DFT results

When Re incorporated on the Al sublattice in α-Al$_{2}$O$_{3}$ [R$\bar{3}$c] (charge -1, spin 1/2, about C1 symmetry, nucleus: Re with 6 O at 2.08 to 2.13 Å, part of the defect and with the most spin) is calculated with r2SCAN on HSE06 geometries (remark: transition-metal guests' couplings missed their lab check; the orbital term is left out, and may be large), the anisotropic ¹⁸⁷Re hyperfine constant b (A∥ = a + 2b) is -207 MHz.
When the aqueous cleavage of the Si-N bond of Si(OH)F2-NHSiH3 (a cluster model of silicon nitride) by HF with H3PO4 (3 further explicit waters, etchant at 1 mol/L, its parts already together, associative path) is calculated with PBE0-D3(BJ)/SMD//B3LYP-D4 (remark: this method missed its lab check; the change with temperature is unreliable; ωB97M-V's Si-N barriers are far below those from measured etch rates), the log10 of the Eyring rate constant per bond (s⁻¹) at 80 °C and 1 M preassociated etchant is 5.7 and the log10 of the Eyring rate constant per bond (s⁻¹) at 160 °C and 1 M preassociated etchant is 5.2.
We ran r2SCAN-D4/SMD//B3LYP-D4 on Si-N bond cleavage in Si(NH$_{2}$)(OH)$_{2}$-N(SiH$_{3}$)$_{2}$ (silicon nitride cluster model) by HO$_{2}$⁻ in water, O-O bond of HO$_{2}$⁻ retained (3 further explicit waters, etchant at 1 mol/L, associative path) (remark: this method missed its lab check; in ωB97M-V/SMD it lies below a neighboring minimum, so is no barrier from that side) and found that its free energy of the H-transfer transition state TS4 relative to the isolated reactants at 25 °C is 25.1 kJ mol⁻¹.
When La incorporated on the Zr sublattice neighboring an interstitial H atom in HfZrO$_{4}$ [Pc] (polar orthorhombic phase, Hf and Zr in alternate (001) planes, charge -2) is calculated with r2SCAN (remark: such values missed their lab check), the initial-state O 1s core-level shift ΔE$_{B}$ with respect to the perfect crystal for the atom at 2.0 Å from the defect centre is -0.40 eV, the initial-state O 1s core-level shift ΔE$_{B}$ with respect to the perfect crystal for the atom at 2.1 Å from the defect centre is -0.51 eV, the initial-state O 1s ΔBE referenced to the defect-free host (1 atom, distance to defect center 2.4 Å, algebraic minimum over 2 nonequivalent sites at that distance) is -0.42 eV, the initial-state chemical shift of the oxygen 1s binding energy, referenced to the perfect lattice, for the atom with the higher value of 2 distinct kinds lying 2.4 Å from the centre of the defect is 0.02 eV, the initial-state O 1s core-level shift ΔE$_{B}$ with respect to the perfect crystal for the atom at 2.9 Å from the defect centre is -0.48 eV and the initial-state O 1s ΔBE referenced to the defect-free host (1 atom, distance to defect center 3.1 Å, algebraic minimum over 2 nonequivalent sites at that distance) is -0.24 eV.